Computed values

reaction Ru(cymene)(chd)(g) + (CH3)3CNH2(g) → Ru(s) + C6H6(g) + 13/2 C2H4(g) + HCN(g), chd: 1,3-cyclohexadiene, cymene: p-cymene / ωB97M(2) with measured sublimation enthalpies (remark: the same calculation in ωB97M-V missed its lab check) / reaction enthalpy at 298 K 6.44 eV
the reaction Rh(CH2CHCH2)(CO)2(g) + 1/4 N2H4(g) → Rh(s) + CH3CHCH2(g) + 2 CO(g) + 1/4 N2(g) / ωB97M(2) with measured sublimation enthalpies (remark: the same calculation in ωB97M-V missed its lab check) / reaction enthalpy at 298 K -0.06 eV
overall reaction MoF5(g) + (5/6) B2H6(g) → Mo(s) + (5/3) BF3(g) + (5/2) H2(g) / ωB97M(2) with measured sublimation enthalpies (remark: the same calculation in ωB97M-V missed its lab check) / reaction enthalpy at 298 K -5.99 eV